Simulation summary

| Formula | Case | Theory | Remark | Result |
|---|---|---|---|---|
| bare Ru(0001) | reaction C2H5S* → C2H5* + S* at a full inhibitor layer of diethyl sulfide (bound by Et2S → C2H5S* + C2H5*; 2.5 per nm²), 1.57 nm² cell | transition-state theory on r2SCAN+rVV10 | this method missed its lab check on layers' densities and losses; with estimated vibrations | forward activation energy from the Arrhenius equation at 250 °C 0.59 eV; decadic logarithm of the prefactor k0 (in s⁻¹) for the forward step at 250 °C 13.3; log10 of the forward rate constant in s⁻¹ at 250 °C 7.5; log10 of the forward turnover frequency in s⁻¹ at 250 °C, neglecting the reverse reaction 7.5 |
| OH-terminated wz-CoO(0001), 5.7 bridge-bonded OH per nm², a model for cobalt's native oxide | reaction C3H9OSi* + H* → C3H10OSi at a full inhibitor layer of (dimethylamino)trimethylsilane (bound by SiMe3(NMe2) + H* → SiC3H9* + C2H7N; 2.8 per nm²), 1.40 nm² periodic slab model | transition-state theory on r2SCAN+rVV10 | this method missed its lab check on layers' densities and losses; the saddle may be that of another motion | forward activation energy from the Arrhenius equation at 250 °C 1.41 eV; decadic logarithm of the prefactor k0 (in s⁻¹) for the forward step at 250 °C 13.6; log10 of the forward rate constant in s⁻¹ at 250 °C 0.0; common logarithm of the rate coefficient for the reverse process (per second) at 250 °C 12.3 |